Ba4Br2ClIN4Si2 (space group P1, no. 1) was studied in r2SCAN meta-GGA, where its average electron effective mass equals 0.47 m_e.
CdHg4MgS6 (space group Cm, no. 8) (+0.8% axial strain in the [100] direction) was studied in r2SCAN meta-GGA, where its average electron effective mass equals 0.10 m_e.
Within LAK, La2O6PbSr (space group R-3, no. 148) is found to have an average electron effective mass of 0.67 m_e.
Within TASK, Al5As5InSb (space group Cm, no. 8) (remark: doubtful) is found to have an average electron effective mass of 0.32 m_e.
B2O9S2 (space group C2, no. 5) (+0.5% isotropic strain within the (001) plane) was studied in DFT-LDA, where its average electron effective mass equals 1.02 m_e.
NiPt2Si3Zr3 (space group Imm2, no. 44) (in the unit cell of Ti3Pt2NiSi3) was studied in TASK, where its average electron effective mass equals 0.91 m_e.
HgMgS3SeZn2 (space group Cm, no. 8) was studied in r2SCAN meta-GGA, where its average electron effective mass equals 0.16 m_e.
Within vdW-DF3-opt2, Pb6STe5 (space group C2/m) (remark: doubtful) is found to have an average electron effective mass of 0.13 m_e.
Within DFT (PBEsol), AsCsI6Li2 (space group R-3, no. 148) (remark: doubtful) is found to have an average electron effective mass of 1.18 m_e.
Within r2SCAN meta-GGA, Ga3N2Sb (space group R32) is found to have an average electron effective mass of 0.53 m_e.
Ruddlesden-Popper Sr2SnO4 (space group I4/mmm) (at 6 GPa) was studied in HSE06 hybrid DFT, where its average electron effective mass equals 0.36 m_e.
Within PBEsol+D3(BJ), cubic perovskite rubidium trifluorocadmate is found to have an average electron effective mass of 0.42 m_e.
Within r2SCAN-L, cinnabar-type mercury monoxide (+1.5% isotropic strain within the (10-10) plane) is found to have an average electron effective mass of 1.71 m_e.
Within DFT (PBEsol), Al3B4N7 (space group R3m) (-1% uniaxial strain along [11-20]) is found to have an average electron effective mass of 0.42 m_e.
BeLi2Se4Sn (space group I-4, no. 82) (1.5 GPa) was studied in GLLB-SC (remark: doubtful), where its average electron effective mass equals 0.73 m_e.
Mg2AgBr5 (space group Cmcm) was studied in DFT (PBEsol), where its average electron effective mass equals 0.29 m_e.